DFT results

formula	symmetry	case	theory	γ<sub>surf</sub> [J/m²]
Ba1 Ge3 Pt1	I4mm, tetragonal	(100) surface plane	r2SCAN+rVV10	1.0
Ir3 Si1	I4/mcm, tetragonal	(101) surface plane	DFT (r2SCAN)	2.5
Nd2O2Se	I4/mmm	(001) surface	DFT (r2SCAN)	0.9
Ba1 Ge1 H1	Cmcm, orthorhombic	(130) surface plane	r2SCAN+rVV10	0.5
YB6	Pm-3m	(111) surface	DFT-PBE	1.4
alpha-LiAlO2	R-3m	(10-17) surface	r2SCAN+rVV10	1.4